DFT results

r2SCAN+U+rVV10 run on cubic perovskite TlMnCl3 in Pm-3m finished: crystal density = 4.89 g/cm³, energy relative to the most stable decomposition products = 16 meV/atom [measured: TlMnCl3 (phase not stated): density 4.856 g/cm³ (298 K, from lattice constants)]
r2SCAN meta-GGA run on ThSnS in P4/nmm finished: formation energy per atom = -1.51 eV/atom
r2SCAN+rVV10 run on NbSeS3 in P-1 finished: volume per atom = 22.5 Å³ per atom
anisotropic Eliashberg theory in PBEsol run on LaCoSi2 in Cmcm finished: superconducting transition temperature from anisotropic Eliashberg theory = 1.8 K
GGA-PBEsol run on LuPd2Au in P4/mmm finished: crystal density = 14.48 g/cm³, D(EF) = 0.17 per eV per atom
a thermal average over PBEsol's bands (fitted to HSE06's, with spin-orbit coupling) run on K3Au3Sb2 in R-3m, carriers: electrons finished: conductivity effective mass of electrons = 0.23 m0
r2SCAN meta-GGA run on Rh2PdH2 in I-4m2 finished: volume per atom = 10.1 Å³ per atom
GGA-PBEsol run on RaAu in Cmcm, wavelength: 633, thickness: 10 finished: b* color value (+ yellow, − blue) = 8, C* = 9, solar absorptivity of a planar surface = 47 %, luminous transmittance in daylight (10 nm film) = 41 %, width of the energy window where the principal components of Re ε differ in sign = 0.00 eV, variation of reflectance R with polarisation at 633 nm = 8 points
G0W0 from r2SCAN run on gallium monochloride (GaCl) in Cmcm finished: lowest direct r2SCAN+G0W0 bandgap = 2.87 eV, direct QP gap minus fundamental QP gap (G_0W_0 from r2SCAN) = 0.52 eV
GGA-PBE run on ThIn2 in P6/mmm finished: formation energy per atom = -0.28 eV/atom
r2SCAN meta-GGA run on RbCd(NO2)3 in R3 finished: crystal density = 3.62 g/cm³, energy relative to the most stable decomposition products = 98 meV/atom, cohesive energy Ec = 3.73 eV/atom
the Bethe-Salpeter equation (on r2SCAN's bands) run on cesium tin fluoride (CsSnF3) in R3c finished: Eb^BSE (lowest singlet exciton) = 0.974 eV, energy of the first bright exciton relative to the lowest singlet exciton = 0.000 meV, total oscillator strength f_tot of the first bright exciton = 5.79 per nm³, singlet–triplet exchange splitting of the lowest exciton = 988.7 meV
HSE06 hybrid DFT run on BaAl2Te4 in P4/nbm finished: calculated direct band gap = 2.26 eV
r2SCAN meta-GGA run on Pd2PtH2 in P-3m1 finished: net magnetization = 0.00 μB per atom
isotropic Eliashberg theory in PBEsol run on RhCuH2 in R-3m finished: isotropic Eliashberg Tc = 1.8 K
r2SCAN meta-GGA run on NiAl5 in I4/mcm finished: net magnetization = 0.00 μB per atom
r2SCAN+rVV10 run on SbSeBr in P3m1 finished: calculated Kane energy at the minimum direct band gap = 0.69 eV, calculated blueshift of the optical absorption onset from the electronic band gap = 0.11 eV
r2SCAN meta-GGA run on CsPd4SiP2 in P4/mmm finished: calculated bandgap = 0.00 eV
GW (G0W0 from r2SCAN) run on Hg3Sb2F12 in P-1, start: r²SCAN finished: calculated bandgap = 4.61 eV
r2SCAN+rVV10 run on yttrium metaborate (YB3O6) in Pca2_1 finished: volume per atom = 8.4 Å³ per atom
r2SCAN meta-GGA run on Ba3Lu2MoO9 in P-3m1 finished: volume per atom = 14.9 Å³ per atom
HSE06 hybrid DFT run on Ca6Ge2Se3S5 in Pm finished: volume per atom = 23.6 Å³ per atom
Boltzmann equation in PBEsol run on thorium diselenide (ThSe2) in Pnma finished: average lattice thermal conductivity at room temperature from the Boltzmann transport equation (PBEsol) = 1.58 W/(m·K)
r2SCAN meta-GGA run on LiAs in P21/c finished: heavier-carrier mean m* = 0.58 m0